Computed values

## Ir₂YLaGe₄ [Immm, No. 71]
r2SCAN meta-GGA results
plasma frequency: 2.98 eV
rms Fermi velocity: 4.18 ×10⁵ m/s
resistivity times mean free path: 25.6 ×10⁻¹⁶ Ω m²
lowest plasma frequency: 1.94 eV
highest plasma frequency: 4.30 eV
resistivity times mean free path along best axis: 13.3 ×10⁻¹⁶ Ω m²

## FeTiRuO6 [P-31c]
r²SCAN+U results
nearest neighbours (Ru–O): 1.95 Å
nearest neighbours (Ti–O): 1.95 Å
nearest neighbours (Fe–O): 2.03 Å

## SnSr₃N [C2/m, No. 12]
r²SCAN+rVV10 results
electron mass (along b): 0.24 m_e
electron mass (at 20° from the normal to the ab plane): 0.29 m_e
electron mass (at 5° from [10−1]): 0.36 m_e

## V₃TaTe₈ [P-6m2, No. 187]
r²SCAN+rVV10 results
nearest neighbours (V–Te): 2.71 Å
nearest neighbours (Ta–Te): 2.79 Å

## In₄P₆S₁₈ [P2₁/c, No. 14]
r²SCAN+rVV10 results
mean Bader basin volume (In): 15.6 Å³
mean Bader basin volume (P): 10.7 Å³
mean Bader basin volume (S): 27.9 Å³

## HfHgSe₂ [R3m, No. 160]
r²SCAN+rVV10 shifted to the HSE06 gap results
refractive index at long wavelengths: 3.25
electronic permittivity: 10.5
refractive index at 589 nm: 4.15
birefringence at long wavelengths: 0.272
birefringence at 589 nm: 1.216
onset of direct absorption at 1 per μm: 1.03 eV

## Al₁₂PdMg₁₆ [Cm, No. 8]
r2SCAN meta-GGA results
mean Bader basin volume (Mg): 7.9 Å³
mean Bader basin volume (Pd): 37.4 Å³
mean Bader basin volume (Al): 33.0 Å³

## RhKF₄ [P2₁/c, No. 14]
r2SCAN meta-GGA results
hole mass (along b): 4.9 m_e
hole mass (along c): 5.6 m_e